| crystal | symmetry | system | functional | remark | result |
|---|---|---|---|---|---|
| single Ni adatom at an A step (with a square microfacet) of Ag(111) | - | - | RPBE | functionals disagree on its spin | energy change for attachment to the step from the lower terrace, relative to the terrace site -0.636 eV |
| HfB2 | P6/mmm | Zr migration by the vacancy mechanism, on Hf's site, paired with a vacancy of Hf | PBEsol on r2SCAN geometries | not checked against measurements; may not be converged with the cell's size | Eb(solute–vacancy), with Eb > 0 for attraction -0.01 eV |
| hydroxylated wurtzite ZnO(10-10), with 3.0 terminal OH, 3.0 bridging OH and 3.0 H2O per nm² | - | etch step *Zn + *OH + HI(g) → *Zn-I + H2O(g) (HI turning OH into H2O), 1.34 nm² surface cell | RPBE//r2SCAN+rVV10 | not checked against measurements; no saddle was found; the barrier from the intact adsorbed state is unknown | overall energy barrier (largest increase from any state to a subsequent one, including desorption) 0.00 eV |
| amorphous ternary oxide containing indium and gallium in a mole ratio of 1 to 5 | - | Ga atom (neighbours O at 1.82, 1.82, 1.87 and 1.87 Å; nearest metal Ga at 2.88 Å; 3.35 Å from the defect) at interstitial H (charge +1; as a hydroxyl; nearest metals Ga at 2.5 Å, Ga at 2.6 Å, In at 2.7 Å, Ga at 3.2 Å and Ga at 3.4 Å) | HSE06 on r2SCAN geometries | such values missed their lab check; a learned potential made the glass; includes a lasting rearrangement of the glass | gallium-71 quadrupolar coupling C_Q -21.4 MHz; electric field gradient asymmetry parameter 0.72 |
| (100) facet of LiF | - | reaction Li* + F* + iPrOH(g) → Li vacancy + Li(OiPr)(g) + HF(g) at a top Li atom (originally bonded to 5 F), 1.18 nm² surface cell | HSE06-D3(BJ)//r2SCAN+rVV10 | r2SCAN+rVV10 missed its lab check on which materials etch | overall reaction energy, normalised to the number of atoms removed 4.91 eV |
| H3O⁺-assisted hydrolysis of Si(CH3)(OH)2–OH (a cluster mimicking low-k organosilica) at the Si–O bond in water | - | 3 additional explicit water molecules, 1 M etchant, associative mechanism | ωB97M-V/C-PCM//B3LYP-D4 | this method missed its lab check; the change with temperature is unreliable; probably too high, as the hydronium must stay beside the bond | log10 of the Eyring rate constant per bond (s⁻¹) at 80 °C and 1 M etchant 0.2; log10 of the Eyring rate constant per bond (s⁻¹) at 160 °C and 1 M etchant 0.7 |
| gas-phase silylation Rh(Me-amd)(CO)2 + Si2H6 → Rh(SiH3)(CO)2 + SiH3N(C(CH3)(NCH3))(CH3) | - | Me-amd: N,N'-dimethylacetamidinate | ωB97M-V//ωB97X-D3(BJ) | not checked against measurements | TS enthalpy at 298 K relative to separated reactants (singlet pathway, step 2 of 2) -22.3 kJ/mol |
| bare (100)-oriented ZrN surface | - | ordered monolayer of the carboxylic acid C19H38O2 (R-COOH → RCOO* + ½ H2, R = octadecyl), coverage 3.82 molecules nm⁻², 2 per surface cell | rev-vdW-DF2 | this kind of calculation missed its lab check; such tilts were far too large | mean θ_tilt (tail axis to surface normal) 47 deg |
| IrSi | Pnma | P trapped at a vacancy of Ir, P next to 5 Ir, one Si atom moved from its own site to a site of Ir | r2SCAN | not checked against measurements; the lowest interstitial has a host atom off its site, which may take a high barrier to reach; in the undisturbed crystal it would dissolve less, bind to vacancies more strongly and perhaps move faster | binding energy Eb between the vacancy and the P interstitial (zero-point vibrations omitted, positive if binding is favourable) 1.87 eV; E_bind(P_i–vacancy) incl. ZPE (attraction positive) 1.87 eV |
| CoCp(CO)2 adsorbed on bare β-Ga2O3(010) | - | associative (non-dissociative) adsorption at 0.73 nm⁻² | rev-vdW-DF2//r2SCAN+rVV10 | not checked against measurements; the surface is metastable, as it has a lower form; a bond of the surface opens | adsorbate binding energy Eb (more negative = stronger binding) -2.34 eV |
| •N≡Si2Ga dangling bond with an added F, near the interface of Si3N4 on polar-face Al0.25Ga0.75N | - | 1.4 Å into the a-Si3N4 layer from interface 1 with the (0001) metal face of Al0.25Ga0.75N | HSE06 | one site in one model; the passivant doesn't stay bonded at the defect; the defect moves or rebonds away from this site; this method missed its lab check | isotropic hyperfine coupling constant A_iso of the 14N nucleus with the most spin density, charge state -1 28.8 MHz |
| wurtzite AlN | P63mc | missing aluminum atom adjacent to substitutional silicon on the aluminum site (V_Al–Si_Al), charge +1, spin 3/2, about C1 symmetry, nucleus: Al with 4 N at 1.87 to 1.89 Å, 4.64 Å from the atom with the most spin | PBEsol on HSE06 geometries | the ground state is unsure | quadrupole coupling constant CQ(²⁷Al) 3.50 MHz; ∫(ρ↑ − ρ↓) dV over the atom's Voronoi cell 0.002 electrons |
| hexagonal La2O3 | - | substitutional germanium on the lanthanum site (Ge_La), charge 0, spin 1/2, about C3v symmetry, nucleus: La with 7 O at 2.39 to 2.74 Å, 5.78 Å from the atom with the most spin, mean of 3 alike | HSE06 | this charge is never the stable one; the isotropic part lacks core polarization | lanthanum-139 principal hyperfine constant closest to zero 6.55 MHz; principal ¹³⁹La hyperfine coupling of second-largest magnitude 6.62 MHz; largest-magnitude principal value of the ¹³⁹La hyperfine tensor 7.90 MHz |
| F out-diffusion at Sc-terminated ScSi(010) | - | axes c < a < b, the most weakly bound atom of an adsorbed layer of 5.2 F atoms/nm² (3 per cell), with the others left on the surface, from its most stable site up to 2.15 Å deep to that on the surface | rev-vdW-DF2 | not checked against measurements; a lower route may have been missed; the saddle leads to a state with another adatom moved | overall activation energy (no ZPE) 0.21 eV; ΔZPE‡ -0.02 eV; preexponential factor A at 300 °C 5.3e+12 s⁻¹ |
| C-type (bixbyite) Y2O3(111) without adsorbates | - | O atom (in CHO2; bonded to C, and to 2 Y of the surface) of reacted HCOOH (split into CHO2 (on Y) and H (on O)), adsorbed at a surface density of 0.52 × 10¹⁴ per cm² | HSE06 ΔSCF on r2SCAN+rVV10 geometries | not checked against measurements; other products may be lower | EB(O 1s) − EB(O 1s, O bonded to C in HCOOH gas) -1.84 eV |
| V_As near the interface of coherently strained In0.5Al0.5As on In0.5Ga0.5As(001) | - | 3.7 Å into In0.5Ga0.5As from interface no. 1, site having 2 Ga and 2 In atoms as bonding partners | HSE06 | one site in one model; this method missed its lab check | isotropic hyperfine coupling constant A_iso of the 115In nucleus with the most spin density, charge state +2 446.7 MHz |
| titanium substituted for silicon at the coincidence interface joining the silicon-terminated (111) faces of CoSi2 and 3C-SiC | - | solute coverage 1 atom per 1.10 nm², 9:13 coincidence cell, 13.9° rotation, SiC strained 1.5% and 1.5% | PBEsol | not checked against measurements; an idealized interface, with no sites tried inside the SiC | solute binding energy at the most stable site relative to a substitutional site in bulk CoSi2, negative if bound -0.57 eV |
| alpha-Al2O3 | - | substitutional lanthanum on the aluminum site adjacent to substitutional chlorine on the oxygen site (La_Al–Cl_O), charge 0, spin 1/2, about C1 symmetry, nucleus: Al with 6 O at 1.85 to 2.11 Å, 2.95 Å from the atom with the most spin | r2SCAN on HSE06 geometries | this charge is never the stable one | quadrupole coupling constant CQ(²⁷Al) 7.64 MHz; ∫(ρ↑ − ρ↓) dV over the atom's Voronoi cell 0.183 electrons |
| subsurface interstitial C under the Al/Ru-terminated RuAl(110) surface | - | 1.3 C atoms/nm², most stable site up to 2.15 Å deep | BEEF-vdW on rescaled rev-vdW-DF2 geometries | the same calculation in rev-vdW-DF2 missed its lab check on pure metals | carbon absorption energy from CH4 gas with release of 2 H2 to the gas phase (positive = endothermic) 2.13 eV; energy relative to the C adatom 0.76 eV |
| one Mn atom on free-standing monolayer 1T-SnS2 with two S vacancies, one in each face and as close as they can be | - | at its deepest site | r2SCAN+rVV10 | a lower state that displaces an atom of the sheet isn't counted | d⊥ from the sheet mid-plane 2.48 angstrom; shortest Mn–Sn interatomic distance 2.81 angstrom |
| the aqueous oxidation of the Ge-Ge bond of GeH3-GeH3 (a cluster model of germanium) by H2O2 with HF | - | 3 further explicit waters, etchant at 1 mol/L, its parts already together, one-step oxidation | ωB97M-V/SMD//B3LYP-D4 | this method missed its lab check; B3LYP-D4 and ωB97M-V disagree, so the saddle may be misplaced; probably too high, as this functional overestimates saddles with a long O-O bond; ωB97M-V's barriers for Ge and SiGe are far above those from measured etch rates | overall free-energy barrier ΔG‡ (25 °C, largest climb from the reactants or any earlier minimum) 170.3 kJ/mol; lg(k/s⁻¹) per bond from Eyring theory at 25 °C and c(preassociated etchant) = 1 mol/L -17.0 |
| intermediate in the aqueous cleavage of the Si-Si bond of SiH(SiH3)F-SiH3 (a cluster model of silicon) by OH⁻ with N(CH3)4⁺ | - | 3 further explicit waters, etchant at 1 mol/L, its parts already together, associative path; at this point: adduct | B3LYP-D4/C-PCM | - | Si–Si distance to the leaving group 2.344 angstrom; Si-O bond length (entering group) 1.718 angstrom; angle subtended at the central atom by the added group and the leaving group 107 deg |
| (100) surface of molybdenum, initially bare, with 1.3 chlorine atoms added per square nanometer | - | recoil ejection of Cl from the surface, one trajectory with 4.892 eV imparted along the outward normal to the topmost atom, Cl, held to the surface by 2 Cl-Mo bonds, 0.79 nm² surface cell at 0 K | r2SCAN molecular dynamics | the fragment may still share charge with the slab where its flight was stopped | sphere-integrated magnetic moment on the Cl after 10.19 fs 0.00 μB; sphere-integrated magnetic moment on the Cl after 22.19 fs 0.00 μB; sphere-integrated magnetic moment on the Cl after 36.3 fs 0.00 μB; sphere-integrated magnetic moment on the Cl after 50.09 fs 0.00 μB; sphere-integrated magnetic moment on the Cl after 69.33 fs 0.00 μB |
| polar orthorhombic (Pca21) ZrO2 with Y on 6.25% of the cation sites and H on 3.12% of the anion sites | - | stress-free, one quasi-random Zr30Y2O62H2 cell, uniform polarization reversal with oxygen crossing the cation planes, through Pbcm | LDA | not checked against measurements | polarisation switching barrier 127.6 meV per formula unit; end-point energy difference of the switching path (final minus initial) at fixed dopant arrangement -0.1 meV per formula unit; Ps = ΔP/2 along the c axis 65.5 μC cm⁻² |